Simulation summary

clean monoclinic ZrO2(001) surface, etch step *Zr + *OH + HBr(g) → *Zr-Br + H2O(g) (HBr turning OH into H2O; once the site has reacted with 1 HBr), 1.07 nm² slab model / r2SCAN+rVV10 (remark: the path doesn't form the gaseous product; the surface is metastable, as it has a lower form) / Zr-Br distance at the transition state (a bond that the reaction forms): 3.07 Å / O-H distance at the transition state (a bond that the reaction forms): 1.39 Å / Br-H distance at the transition state (a bond that the reaction breaks): 1.58 Å / O-Zr distance at the transition state (a bond that the reaction breaks, shorter of two): 2.20 Å / O-Zr distance at the transition state (a bond that the reaction breaks, longer of two): 2.44 Å / lower bound on the transition state's imaginary frequency: 417 cm-1